DFT results

Calculations on the reaction Si-O + HBr → Si-Br + H-O of one molecule with one Si-O bond in amorphous SiO2 (lowest found in a search over such bonds) with r2SCAN+rVV10 (remark: barely checked against measurements; a learned potential made the glass; probably about 0.2 eV too low, to judge by coupled cluster on molecules) yield a transition-state energy (relative to the free gas and the empty glass) of 0.57 eV.